First-principles data

r²SCAN-D4//ωB97X-D3(BJ) run on the gas-phase silylation RuCl2(CO)3 + SiH4 → Ru(SiH3)Cl(CO)3 + HCl (remark: not checked against measurements) finished: enthalpy of activation at 298 K (singlet pathway, from separated reactants) = 2.6 kJ/mol
r²SCAN+rVV10 run on HfO2:Nd (6.25 cat%) in the monoclinic P21/c phase with compensating V_O on 1.56% of sites, in-plane lattice fixed to the polar phase's (001) plane at +2% biaxial strain, most stable orientation of this phase, one Hf30Nd2O63 special quasirandom structure finished: density = 9.867 g/cm3, effective polar optical phonon frequency = 333 cm^-1
PBE0-D3(BJ)/SMD//B3LYP-D4 run on HF pathway for Si–O cleavage of the SiO_xN_y model cluster Si(NH2)(OH)2-OSiH3 in water, associative pathway, 3 additional explicit waters, etchant concentration 1 mol/L (remark: this method missed its lab check) finished: ΔG(INT3, adduct) vs. separated reactants at 25 °C = 25.7 kJ/mol, Gibbs free energy of the fourth transition state (Si-O bond cleavage) relative to the separated reactants at 25 °C = 29.3 kJ/mol, relative free energy of the product complex (PC) at 25 °C, with the sum of the isolated reactants set to zero = -27.5 kJ/mol
RPBE//r²SCAN+rVV10 run on Si0.5Ge0.5(100)-(2×1), with one Cl on each dimer atom, etch step (*Si)SiCl3 + HCl(g) → *SiH + SiCl4(g) (HCl breaking the last Si-Si back bond; once the site has reacted with 2 HCl), 1.22 nm² cell (remark: not checked against measurements; includes the strain of a crowded layer; one random arrangement of the alloy) finished: adsorption energy of the unreacted molecule (negative = exothermic) = 0.08 eV, energy change of reaction, separated reactants to products after desorption = -2.75 eV, ΔE_rxn (separated reactants → adsorbed products, before desorption) = -2.41 eV, desorption energy of the volatile product = -0.34 eV
B2GP-PLYP-D3(BJ)//ωB97X-D3(BJ) run on electron-attachment-induced fragmentation of vapor-phase BF2I into BFI⁻ and neutral F (remark: not checked against measurements) finished: thermochemical threshold at 0 K = 5.16 eV
optB88-vdW//rev-vdW-DF2 run on CHCHCHCHCHCH/Co(0001) adsorption system (remark: the same calculation in rev-vdW-DF2 missed its lab check) finished: ΔEf [CH4(g)/H2(g) reference] = 5.49 eV
HSE06 run on HfSiO4 in I41/amd, N on O's site, charge 0, spin 1/2, about Cs symmetry, nucleus: Hf with 7 O at 2.11 to 2.31 Å and 1 N at 2.27 Å, 2.27 Å from the atom with the most spin finished: net unpaired spin inside the atomic Voronoi polyhedron = -0.010 electrons, p contribution to the site's PAW-sphere spin magnetisation = -0.001 electrons, d-orbital spin population in the atom's PAW sphere = -0.011 electrons
HSE06 on r²SCAN+rVV10 geometries run on Sr in place of Zr at the 180° domain wall on (010) in polar orthorhombic (Pca21) ZrO2, with the tetragonal pattern kept and the polar layers in register, charge -2, defect at (0, 0, 0) of the non-polar parent's cell, one defect per 54 Å² of wall, wall moving with oxygen staying in its cation tetrahedron (remark: not checked against measurements; the periodic cell distorts the wall's potential step; the wall slides freely from some places; uncorrected for its images' field, which can attract the wall) finished: activation energy of the single wall step that crosses the defect, taken in the easier direction = 0.104 eV, energy barrier for the domain wall to step through the defect in the harder direction = 0.112 eV, overall energy barrier for the domain wall to pass the defect, easier direction = 0.244 eV, overall barrier to wall passage through the defect, higher-barrier direction = 0.255 eV
GGA-PBEsol run on magnesium-doped wurtzite BeO (4.17% of cation sites), cell and ions relaxed to zero stress, single Be46Mg2O48 SQS cell (remark: not checked against measurements) finished: kt2 (electromechanical coupling) = 1.0 %
r²SCAN ΔSCF on r²SCAN+rVV10 geometries run on pristine Ir(111), W atom (in Cl5W; bonded to 5 Cl, and to 3 Ir of the surface) of reacted WCl6 (split into Cl5W (on Ir) and Cl (on Ir)), adsorbate coverage of 0.98 per nm² (remark: its lab check passed, but had no case like this; its calibration, in a metal, may not carry over; other products may be lower; less sure for a transition metal in a compound) finished: Fermi-referenced W 4f7/2 XPS binding energy calibrated to a single measured peak = 32.45 eV
HSE06 ΔSCF on r²SCAN geometries run on 4H-SiC, H_i–Mg_Si center, 4H polytype, charge -1, on the Si site with 4 C at 1.88 to 1.89 Å, atom: Mg with 1 H at 1.73 Å and 4 C at 2.00 to 2.55 Å, part of the defect (remark: such values missed their lab check, which had only other elements; the frozen core may make Mg's shifts 10 to 20% too large) finished: Mg 2p core-level shift with respect to Mg_Si in the -2 charge state = 1.11 eV
ωB97M-V//r²SCAN+rVV10 run on amorphous SiO2 with 4.1 OH per nm², reaction O-H* + HfCl4 → O-HfCl3* + HCl at a full inhibitor layer of 2,2,6,6-tetramethyl-3,5-heptanedione (enol) (bound by Hthd + OH* → C11H19O2* + H2O; 1.4 per nm²), less one molecule per cell,, 1.45 nm² cell (remark: not checked against measurements; one patch of a glass that a learned potential made; the slab has a lower form) finished: saddle-point energy relative to the isolated reactants = -0.98 eV, Ea from the adsorbed state = 0.59 eV, ΔE‡ shift of the TS level by the inhibitor (inhibited − uninhibited, best site on each) = -0.26 eV, energy of the adsorbed products relative to the separated reactants = -1.12 eV, ΔEr for non-interacting reactants going to non-interacting products = -0.77 eV